Formula	Space group	Case	Theory	Remark	Result
CaSc2Zr3N6	P-1, triclinic	-	DFT-r2SCAN	-	lattice constant a 3.243 Å; lattice constant b 6.529 Å; lattice constant c 7.276 Å
Hf3S2SeTe3	P31m, trigonal	-	r2SCAN+D3(BJ)	-	lattice constant a 6.614 Å; lattice constant c 6.439 Å; density 7.225 g/cm³; mean distance to the nearest neighbour 2.664 Å; mean spacing of the layers 6.439 Å
Pt4S6SeTe	P3m1, trigonal	-	r2SCAN+D3(BJ)	-	lattice constant a 3.630 Å; lattice constant c 20.50 Å
inverse Heusler Mn2CoGe	F-43m, cubic	magnesium replacing manganese (next to 4 Ge and 4 Mn), 12.5% Mg doping	DFT-PBEsol	doubtful	lattice constant a 5.722 Å; mean distance from the doped site to its 8 nearest neighbours 2.546 Å; change in volume per atom 3.986 %
Pd3Se2	R3, rhombohedral	-	DFT-r2SCAN	-	lattice constant a 6.462 Å; lattice constant c 7.834 Å
MoCo2	P63/mmc, hexagonal	-	DFT-PBEsol	-	lattice constant a 4.612 Å; lattice constant c 7.535 Å; density 10.23 g/cm³; mean distance to the nearest neighbour 2.419 Å; shortest distance between two atoms 2.278 Å
Zr2Co2Al	P4/mbm	-	DFT-r2SCAN	-	lattice constant a 6.926 Å; lattice constant c 3.315 Å
In3Ga4P4As3	R3m, rhombohedral	-	DFT-r2SCAN	-	lattice constant a 4.054 Å; lattice constant c 69.89 Å